DFT results

crystal & space group & case & method & remark & result \\
\hline
cubic lanthanum oxide & - & Si at an interstitial site (Si_{i}) & r2SCAN & this charge state isn't settled & Bader charge of the Si atom in charge state +2 1.90 e; Bader charge of the Si atom in charge state 0 0.64 e \\
Al2SbAs & P-4m2 & Si atom occupying a Sb lattice site (Si_{Sb}), alloy with an ordered atomic arrangement & r2SCAN+rVV10 & - & Bader charge of the Si atom in charge state 0 -2.15 e; Bader charge of the Si atom in charge state -1 -2.38 e \\